Calculated properties

Formula	Symmetry	System	Theory	Isotropic ¹³C hyperfine coupling a [MHz]	Axial ¹³C hyperfine coupling b (A∥ = a + 2b) [MHz]	Net spin on the atom (in its Voronoi cell) [electrons]
4H-SiC	P63mc	Y at the Si position, 4H polytype, charge 0, spin 1/2, on the quasi-cubic site of Si, about Cs symmetry, nucleus: C with 4 Si at 1.86 to 1.90 Å, 2.72 Å from the atom with the most spin, mean of 2 alike	PBEsol on HSE06 geometries	7.79	6.45	0.058